We ran HSE06 with spin–orbit coupling on holes in orthorhombic NaClO4 in Cmcm (remark: The holes are so heavy that they may hop rather than move in bands, which the calculation assumes) and found that its S (300 K, doping 1e+18 cm⁻³) is 799 μV/K, its S (300 K, doping 1e+19 cm⁻³) is 601 μV/K, its S (300 K, doping 1e+20 cm⁻³) is 403 μV/K and its S (300 K, doping 1e+21 cm⁻³) is 210 μV/K. We ran HSE06 with spin–orbit coupling on p-type carriers in Li4Ba3Sb4 in Immm and found that its S (300 K, doping 1e+18 cm⁻³) is -6 μV/K, its S (300 K, doping 1e+19 cm⁻³) is 64 μV/K, its S (300 K, doping 1e+20 cm⁻³) is 95 μV/K and its S (300 K, doping 1e+21 cm⁻³) is 19 μV/K.